With PBEsol, we obtain for triclinic In₂SnTe₄S [#1] an electron effective mass m* of 0.12 m_0.
Calculations on Bi3InS6 [R3m] with r2SCAN+D4 yield an electron effective mass m* of 0.24 m_0.
With r2SCAN+rVV10, we obtain for rhombohedral ScInSb₂S₆ [#160] an electron effective mass m* of 0.68 m_0.
Calculations on monoclinic AcLaTl₂Se₃S [#6] with PBEsol yield an electron effective mass m* of 1.02 m_0.
Calculations on cubic BaSrAuSb [#216] with PBEsol yield an electron effective mass m* of 0.14 m_0.
Calculations on tetragonal Zn₂SnS₄ [#82] with LDA yield an electron effective mass m* of 0.19 m_0.
Calculations on Li2AcAlTeSe2S [P1] with MN15-L (remark: doubtful) yield an electron effective mass m* of 0.75 m_0.
With mTASK, we obtain for monoclinic Rb₂Cd₂SnTe₄ [#12] (remark: doubtful) an electron effective mass m* of 0.35 m_0.
With r²SCAN, we obtain for PbSc2SnO6 [R3] an electron effective mass m* of 0.77 m_0.
With BEEF-vdW, we obtain for monoclinic CdAu₂F₈ [#12] (remark: doubtful) an electron effective mass m* of 1.52 m_0.
With r²SCAN, we obtain for monoclinic BaSrScSbO₆ [#8] (remark: doubtful) an electron effective mass m* of 0.58 m_0.
With mBEEF, we obtain for orthorhombic MgZr₂O₅ [#63] an electron effective mass m* of 1.54 m_0.